Within DFT (r2SCAN), Heusler TaCo2Al (-2.25% biaxial strain in the (001) plane, other dimensions held) is found to have a magnetization M of 0.50 Bohr magnetons per atom. Measurements on unstrained TaCo2Al (L2_1, Fm-3m) find a saturation moment per atom of 0.375 μB.
Within r2SCAN+D3(BJ), Sr2SeH2 (space group I4/mmm, #139) (+6.75% shear strain between [110] and [001]) is found to have a static εr of 12.0.
Within DFT-LDA, ScZrIr2 (space group P4/mmm, #123) is found to have an enthalpy of formation of -0.93 eV per atom.
Within hybrid DFT (HSE06), ordered ZnS0.8Se0.2 (space group R3m, #160) is found to have an enthalpy of formation of -0.95 eV per atom.